When RaAl2As2O7 in R32 is calculated with HSE06, the computed band gap is 5.7 eV.

We ran r2SCAN on MgGaF5 in C2221 and found that its bulk over shear modulus is 1.84, its longitudinal sound speed is 6.13 km/s, its transverse sound speed is 3.44 km/s, its mean sound speed is 3.83 km/s, its Debye temperature is 513 K and its minimum lattice thermal conductivity is 1.5 W/(m K).

When Sr8GeBi5 in I-4 is calculated with r2SCAN+rVV10, the computed band gap is 0.0 eV.

When Sr2Cu5F14 in C2/c is calculated with r2SCAN+U, the energy above hull is 18 meV/atom and the density is 4.87 g/cm³.

We ran r2SCAN on Ca2LaNbO6 in Pc and found that its quadrupole coupling size (Nb) is 23.0 MHz and its highest NQR line (Nb) is 3.67 MHz.

When Y2InB2 in Cmmm is calculated with r2SCAN, the width of hyperbolic range is 0.00 eV and the mean interband ε2 from 800 to 2500 nm is 25.

When YSc4Ni5 in P4/mmm is calculated with r2SCAN, the interband ε2 (0.5 eV) is 71, the interband ε2 (0.75 eV) is 23, the interband ε2 (1 eV) is 19, the interband ε2 (1.25 eV) is 13, the interband ε2 (1.5 eV) is 8.6 and the interband ε2 (2 eV) is 7.3.

We ran r2SCAN+rVV10 on Ba2LaSe3 in P-3m1 and found that its daylight through a 10 nm film is 93 %, its width of hyperbolic range is 0.18 eV and its mean interband ε2 from 800 to 2500 nm is 6.9.

We ran r2SCAN+U on PbMn(SO4)2 in P43212 and found that its electrons per atom (filled shells, Pb 6s) is 2.0, its band centre from the valence band top (filled shells, Pb 6s) is -5.31 eV, its electrons per atom (filled shells, Pb 6p) is 0.8, its band centre from the valence band top (filled shells, Pb 6p) is -4.77 eV, its electrons per atom (filled shells, Mn 3d) is 5.1 and its band centre from the valence band top (filled shells, Mn 3d) is -1.83 eV.

We ran r2SCAN on Ti12Al3Ge in Pmmm and found that its volume is 17 Å³/atom.

We ran r2SCAN+rVV10 on SbSe in Imm2 and found that its wavelength (dip in reflectance) is 660 nm and its reflectance (dip in reflectance) is 42 %.

When BaRh2In5 in Immm is calculated with r2SCAN, the field gradient Vzz (Ba) is 8.08 ×10²¹ V/m², the field gradient's asymmetry (Ba) is 0.00, the quadrupole coupling size (Ba) is 46.1 MHz, the highest NQR line (Ba) is 23.1 MHz, the field gradient Vzz (Rh) is -1.94 ×10²¹ V/m² and the field gradient's asymmetry (Rh) is 0.48.